LDA run on Mn substituting for Al at the Σ9 (221)[1-10] symmetric tilt grain boundary in CsCl-type RuAl, 1.25 solute atoms per nm² (remark: the solute's site lies off the boundary plane) finished: magnetic moment of the Mn solute = 2.62 μB